Computed values

N on O's site with added H near the interface of amorphous SiO2 on β-Ga2O3(-201), 3.1 Å from interface 1 on the β-Ga<sub>2</sub>O<sub>3</sub> side by HSE (remark: one site in one model; not checked against measurements) => passivation reaction energy (negative if exothermic) exchanging atoms with H2 molecules (Fermi level at mid-gap of β-Ga2O3) -1.62 eV
clean GaN(10-10), reaction Ga(CH3)3(g) → Ga(CH3)2* + CH3* (dissociative adsorption; Ga(CH3)2 goes to the N atom and CH3 to the Sc atom) at two bonded surface atoms (bare Sc and bare N), 1.32 nm² cell by RPBE//r2SCAN+rVV10 (remark: not checked against measurements) => adsorption energy before reaction (negative if bound) -0.88 eV
amorphous Ga-Zn oxide (Ga:Zn = 5:1), Ga atom (bonded to 4 O; 3.26 Å from the defect) at interstitial H (charge -1; as H on metal; nearest metals Zn at 1.7 Å, Ga at 1.7 Å, Zn at 2.5 Å, Ga at 2.9 Å and Ga at 3.1 Å) by r²SCAN (remark: such values missed their lab check; a learned potential made the glass; usually not the lowest form at this charge) => nuclear quadrupole coupling constant C_Q of ⁷¹Ga 13.8 MHz, EFG asymmetry parameter η 0.43
hydrogen interstitial (H_i) in the vicinity of the interface between HfO<sub>2</sub>/SiO<sub>2</sub> and Si<sub>0.75</sub>Ge<sub>0.25</sub>(001) coherently strained to silicon, 0.3 Å into the amorphous SiO2 from interface 4, the lower (001) face of Si0.75Ge0.25 against SiO2, bonded to 1 O at charge +1, bonded to 1 Si at charge -1, Fermi level at the VBM of Si0.75Ge0.25, against H2 molecules by r²SCAN (remark: one site in one model; not converged with the cell's size; its depth differs with its charge; not checked against measurements) => formation energy for a defect charge of -1 0.28 eV
O DB with two Al back bonds near the amorphous Al<sub>2</sub>O<sub>3</sub>/monolayer WSe<sub>2</sub> interface, 1.3 Å into the amorphous Al2O3 from interface 1, total charge 0, reaction: O-H + H′2 → O-H′ + HH′ by HISS (remark: one path at one site in one model; not checked against measurements) => forward energy barrier 0.97 eV, reverse reaction barrier 0.97 eV, ΔE = E<sub>final</sub> − E<sub>initial</sub> 0.00 eV
wz-CdS (P6_3mc) with Ga substituting on 6.25% of the Cd sites, 1.2×10²¹ cm⁻³, periodically repeated neutral impurity, at the pure host's r2SCAN+rVV10 lattice constants, SOC not included by TASK on r2SCAN geometries (remark: not checked against measurements) => number of conduction-band electrons per donor 1
AlI<sub>3</sub>* + CuI* -> AlI<sub>4</sub>* + Cu* on Al/Cu-terminated η2 CuAl (001) (lattice parameters b < c < a) by r2SCAN+rVV10//rev-vdW-DF2 (remark: this method puts whole depositions too far uphill) => energy of reaction with all species adsorbed separately 0.66 eV
amorphous In-Ga-Zn oxide (In:Ga:Zn = 2:1:3), Zn atom (bonded to 4 O; to 5 O without the defect; 2.17 Å from the defect) at an O vacancy with one H 3.7 Å away (charge +1; as H on metal; the missing O was bonded to 3 In and 2 Zn; the metals nearest to the vacant site are Zn at 2.2 Å, In at 2.2 Å, In at 2.3 Å, In at 2.5 Å and Zn at 2.5 Å) by LAK on r2SCAN geometries (remark: such values missed their lab check; a learned potential made the glass) => ⁶⁷Zn quadrupole coupling constant (C_Q) 39.1 MHz